Substitutional Cd on the Mg site in MgZnO$_{2}$ (#26) (an ordered alloy) was studied in DFT (r2SCAN), where its Q$_{Bader}$(Cd), q = 0 equals 1.19 e. Within r2SCAN+rVV10, a top Cd atom (originally bonded to 7 F) carrying 2 acac (the surface has 2 F fewer) on CdF$_{2}$(111) surface (1.50 nm² cell) is found to have a Bader partial charge on the cadmium atom of 1.50 e, a Σq_Bader over the ligands of -1.24 e, a Δz of the Cd atom (positive outward) of 0.05 angstrom, a minimum bond length of the Cd atom to the surface of 2.25 angstrom and a N$_{b}$(Cd–surface), remaining of 5. Within DFT (r2SCAN), Cd on Sc's site in ScAl7N8 (Cm) (an ordered alloy) is found to have a Q$_{Bader}$(Cd), q = -1 of 0.94 e.